compound	space group	theory	formation energy from the elements [eV per atom]
hexagonal Hf2CsTe3	P-6m2	r2SCAN	-0.88
monoclinic VKN2	C2/c	r2SCAN+rVV10	-0.96
tetragonal Ca2As	I4/mmm	r2SCAN+rVV10	-1.13
monoclinic AlPd2O6	P2/m	r2SCAN	-1.13
Ge5As2Te8	P-3m1	r2SCAN+D4	0.00
tetragonal MoCu2O4	P4/nbm	HSE06	-1.27
tetragonal Nb6Ba4O13	I4/mmm	r2SCAN	-2.88
orthorhombic CoYSi2	Cmcm	r2SCAN	-0.75
tetragonal Y5SiTe4	I4/m	r2SCAN+rVV10	-1.51
monoclinic BiAu2YLa4	C2/m	r2SCAN+rVV10	-0.75
triclinic TcRu11O47Br	P1	optB86b-vdW	-0.79
rhombohedral RuSn6Co3Te6	R-3	r2SCAN	-0.20
orthorhombic Sn2Sr5P6	Pbam	r2SCAN	-1.02
tetragonal ThNiO	P4/mmm	r2SCAN	-2.05
rhombohedral Ga3Ni4Ge4	R-3m	LDA	-0.34
tetragonal FeMo2B2	P4/mbm	LDA	-0.46